{"compound": "K2NiF4-type dicalcium silicate", "space_group": "I4/mmm", "system": "(0 0 1) facet", "method": "r2SCAN+U", "IP [eV]": 4.07}
{"compound": "CaZrPd2", "space_group": "P4/mmm", "method": "r2SCAN meta-GGA", "E_form [eV per atom]": -0.69}
{"compound": "scheelite-type calcium tungstate", "system": "start: r²SCAN", "method": "G0W0@r2SCAN", "smallest direct quasiparticle gap from G0W0 on top of r2SCAN [eV]": 6.74, "G₀W₀/r²SCAN gap difference Eg(direct) − Eg(fundamental) [eV]": 0.00}
{"compound": "AlCdSbTe", "space_group": "Pmm2", "method": "r2SCAN+rVV10", "incompressibility [GPa]": 48}
{"compound": "AlTiZr", "space_group": "P63/mmc", "method": "r2SCAN+rVV10", "shear modulus of elasticity [GPa]": 70, "Young modulus [GPa]": 175}
{"compound": "Bi6O19Sr4", "space_group": "I23", "method": "r2SCANh", "atomic volume [Å³ per atom]": 15.7}
{"compound": "AlAuZn", "space_group": "Fddd", "system": "(1 1 1) facet", "method": "r2SCAN meta-GGA", "surface formation energy [J/m²]": 1.03}
{"compound": "ZrSe2S", "space_group": "P21/m", "method": "HSE06 hybrid DFT", "theoretical minimum direct band gap [eV]": 1.12, "theoretical electronic band gap Eg with SOC included [eV]": 0.98}
{"compound": "Ge4O9Ra", "space_group": "P321", "method": "HSE06 hybrid DFT", "theoretical band gap [eV]": 5.00}
{"compound": "BeC16V40", "space_group": "P1", "system": "nonmagnetic calculation", "method": "r2SCAN meta-GGA", "ρ [g/cm³]": 6.18, "cohesive energy (E_coh) [eV per atom]": 5.91, "DOS(EF) [per eV per atom]": 0.491}
{"compound": "manganese phosphorus trisulfide (MnPS3)", "space_group": "C2/m", "method": "r2SCAN+rVV10", "shear modulus of elasticity [GPa]": 19, "Young modulus [GPa]": 48}
{"compound": "O32Sn7TcW8", "space_group": "C2", "method": "r2SCAN meta-GGA", "largest atom-resolved magnetic moment [μ_B]": 3.19, "Js [T]": 0.00, "energy change from FM to the most stable non-FM ordering [meV per magnetic atom]": -1}
{"compound": "Cl6LiTi2", "space_group": "P-31m", "method": "r2SCAN+rVV10", "remark": "the magnetic order is undecided", "largest atom-resolved magnetic moment [μ_B]": 1.15, "Js [T]": 0.18, "energy change from FM to the most stable non-FM ordering [meV per magnetic atom]": 0.0}
{"compound": "Mo2RuSe4", "space_group": "P-1", "system": "(1 0 0) facet", "method": "the study of adsorption in HSE06 (starting from r2SCAN+rVV10's structures)", "HSE06 adsorption energy of CO [eV]": -1.29}
{"compound": "Ag3Zn", "space_group": "Cmce", "method": "r2SCAN meta-GGA", "E_form [eV per atom]": -0.01}
{"compound": "Au3CsSi2", "space_group": "P6/mmm", "method": "r2SCAN meta-GGA", "atomic volume [Å³ per atom]": 22.5}